Calculated properties

RuAl(110) on top of PbWO4(001)
functional: r²SCAN+rVV10
interface spacing: 1.40 Å

TiAlN2(001) [rock salt (100)]/Ca4Sb2O(001) contact
functional: r²SCAN+rVV10 with HSE06 band edges
remark: this method failed a lab check: a barrier's change between two metals on one substrate
electron Schottky barrier: -0.12 eV
hole Schottky barrier: 1.48 eV

Au(111) on top of BaWO4(001)
functional: r²SCAN+rVV10 with HSE06 band edges
electron Schottky barrier: 3.02 eV

Pnnm CuSe2(001) on Cc Cu2SnS3(010)
functional: r²SCAN+rVV10
minimum distance across the interface d_min: 2.24 Å
interface dipole (ID): 0.23 eV

Rh(100)/1L-SnSe
functional: r²SCAN+rVV10
remark: the sheet didn't stay whole
work per unit area to rigidly separate the interface: 3.193 J/m²
interface distance d: 1.951 Å
work function Φ of the contact: 5.201 eV
ΔE_vac on adding the sheet: -1.203 eV

H as an interstitial at the interface of SiO2 on Si(110), abrupt model, 1.59×10¹⁴ per cm²
functional: r2SCAN
remark: another sort of site lies lower; a nearly equal site gives another shift; includes band bending; an idealized interface; this method failed its lab check
ΔV_dopant (electron energy, SiO2 − Si): -0.37 eV

a-La0.9Ca0.1O1.45/GaN
functional: r²SCAN with hybrid band edges
remark: a learned potential made the glass
ΔEv (barrier for holes from GaN into La0.9Ca0.1O1.45): 0.152 eV

F-43m ScPdSb(110) on Amm2 KNbO3(010)
functional: r²SCAN+rVV10
work of interfacial separation: 1.53 J/m²
minimum distance across the interface d_min: 1.96 Å
interface dipole (ID): 0.11 eV

junction between SrHf0.25Ge0.75O3 and AgNb0.75Sb0.25O3 (substrate: SrHf0.25Ge0.75O3(001))
functional: a dielectric-dependent hybrid + spin-orbit coupling
remark: this method failed a lab check: barrier for electrons
conduction-band offset (AgNb0.75Sb0.25O3 minus SrHf0.25Ge0.75O3): -1.487 eV

Ga in place of Si at the interface of Y3Si5(0001) on Si(111), 1.3×10¹⁴ per cm²
functional: HSE06
remark: a nearly equal site gives another shift; an idealized interface; the same calculation in r2SCAN failed its lab check
n-type SBH: 0.46 eV
φB,p: 0.69 eV

RuAl/β-Ga2O3(100)
functional: r²SCAN with HSE06 band edges
remark: this method failed its lab check
electron Schottky barrier: 0.76 eV
hole Schottky barrier: 3.42 eV

largely disordered PbTa gate electrode on a-Al2O3, interfacial oxygen 4.5 nm⁻²
functional: r2SCAN
remark: a learned potential made the glass; this method failed its lab check
eWF: 4.270 eV

Ge(111)/Bi2Se3(0001) heterojunction
functional: r²SCAN+rVV10 with HSE06 band edges
valence-band offset (Ge minus Bi2Se3): 0.70 eV

Pt3Hf gate electrode on a-ZrO2
functional: r2SCAN
remark: a learned potential made the glass; this method failed a lab check: effective work function on HfO₂
eWF: 4.638 eV

Ru(0001) on VN(001) (rock salt structure)
functional: r²SCAN+rVV10
work of separation (WoS): 2.65 J/m²
min(W_sep, 2γ_metal): 2.65 J/m²
equilibrium contact angle: 100 degrees
interface spacing: 2.04 Å

TiGa3(001)/InP(100) contact
functional: r²SCAN+rVV10 with HSE06 band edges
remark: this method failed a lab check: a barrier's change between two metals on one substrate
electron Schottky barrier: 0.67 eV
hole Schottky barrier: 0.71 eV

amorphous Lu0.6Si0.4O1.7 on 4H-SiC
functional: r2SCAN
remark: a learned potential made the glass
insulator density: 6.482 g/cm^3
ε_inf (insulator): 3.036

F-43m AlP(100) on F-43m ZnS(100), fit 2
functional: r²SCAN+rVV10 with dielectric-dependent hybrid r²SCAN band edges
valence-band offset (AlP minus ZnS): 0.45 eV

crystalline AlMo on amorphous HfSiO4 with 4.5 O/nm² between them
functional: r2SCAN
remark: a learned potential made the glass
separated-electrode WF: 4.771 eV
unrelaxed Wad: 2.392 J/m²

TiNiSn(110) grown on AgInSe2(110)
functional: r²SCAN+rVV10
work of interfacial separation: 2.09 J/m²
minimum distance across the interface d_min: 2.32 Å
interface dipole (ID): -0.47 eV

WN(10-10) grown on CuNbO3(110)
functional: r²SCAN+rVV10
remark: this method failed a lab check: work of separation
work of interfacial separation: 1.47 J/m²

GaO2H(100) grown on TiPtSn(110)
functional: r²SCAN+rVV10
work of interfacial separation: 1.62 J/m²
minimum distance across the interface d_min: 1.82 Å
interface dipole (ID): -0.47 eV

P21/m Bi2In4S9(001) on I-42d ZnGeAs2(110)
functional: r²SCAN+rVV10
work of interfacial separation: 1.00 J/m²
minimum distance across the interface d_min: 2.27 Å
interface dipole (ID): -0.23 eV

Co3Al gate electrode on a-ZrO2
functional: r2SCAN
remark: a learned potential made the glass; this method failed a lab check: effective work function on HfO₂
eWF: 4.074 eV

CdGeAs2(110)/InGaAs2(112) [zincblende (110)] heterojunction, lattice match 2
functional: r²SCAN+rVV10 with dielectric-dependent hybrid r²SCAN band edges
remark: not checked against measurements
valence-band offset (CdGeAs2 minus InGaAs2): -0.04 eV
conduction-band offset (CdGeAs2 minus InGaAs2): -0.17 eV

YMg(110) grown on ZnSe(110)
functional: r²SCAN+rVV10
minimum distance across the interface d_min: 2.78 Å
interface dipole (ID): -0.72 eV

Fm-3m LaSe(100) on P63/mmc CuScO2(10-10)
functional: r²SCAN+rVV10 with HSE06 band edges
remark: this method failed a lab check: a barrier's change between two metals on one substrate
electron Schottky barrier: 1.33 eV
hole Schottky barrier: 2.32 eV

ZnGeAs2(100)/CdSnP2(100) heterojunction, lattice match 2
functional: HSE06
remark: not checked against measurements
valence-band offset (ZnGeAs2 minus CdSnP2): 0.40 eV
conduction-band offset (ZnGeAs2 minus CdSnP2): 0.24 eV

Imm2 SrSi6N8(010) on P3221 SiO2(10-10)
functional: r²SCAN+rVV10
minimum distance across the interface d_min: 1.64 Å

Tm(0001) grown on NbRh3(111)
functional: r²SCAN+rVV10
work of interfacial separation: 4.27 J/m²
minimum distance across the interface d_min: 2.58 Å
work function of Tm minus that of NbRh3: -1.67 eV

NiTe2/1L-GaTe
functional: r²SCAN+rVV10
work per unit area to rigidly separate the interface: 0.248 J/m²
interface distance d: 3.664 Å
work function Φ of the contact: 4.657 eV
ΔE_vac on adding the sheet: -0.249 eV

a-Nb0.7Si0.3O1.71N0.43/GaN
functional: dielectric-dependent PBE0
remark: a learned potential made the glass
theoretical forbidden gap width of the dielectric: 4.496 eV